DFT results

BeCu3Se2Te2 in #5
functional: PET-MAD-S 1.6 (machine-learned potential)
speed of sound (shear waves, polycrystal): 1.632 km/s
elastic Debye temperature θ_D: 196.7 K

La2Pd5Si2 (lanthanum palladium silicide) in #123, neutral Pd-on-La antisite defect (Pd(La)) (12-fold site), 36-atom cell, from the pure elements
functional: PET-OMAD-S (machine-learned potential)
ΔE_f: 2.07 eV

RuPdAs (ruthenium palladium arsenide) in #216
functional: PET-OMAD-S (machine-learned potential)
aggregate compressional wave velocity V_P: 5.224 km/s
speed of sound (shear waves, polycrystal): 2.502 km/s
elastic Debye temperature θ_D: 335.3 K

Zr3Nb2N5 in C2/m
functional: HSE06
average DOS within approximately ±0.4 eV of the Fermi level: 0.263 states/eV per atom

barium yttrium oxide in #63, substitutional La on the Ba site (La(Ba)), 1 in 4
functional: r2SCAN
lattice parameter a: 3.415 Å
b: 11.24 Å
c-axis length: 11.29 Å
average nearest-neighbor distance at the 6-coordinate dopant site: 2.557 Å
relative change in volume per atom: -2.010 %

ordered BaSe0.25Te0.75 in #47, substitutional Bi on the Te site (Bi(Te)) (site 2 of 2), 1 in 12
functional: r2SCAN
cell spin magnetic moment: 1 μ_B

Ca-In-Ga compound Ca3InGa, thin film exposing the (001) face, about 8 Å thick ({110} on the underlying tetragonal axes), with Ba for the outermost Ca
functional: HSE06
work function φ: 2.39 eV

Rh-Pd-Bi compound RhPdBi4 in #123
functional: PBEsol
incompressibility: 93 GPa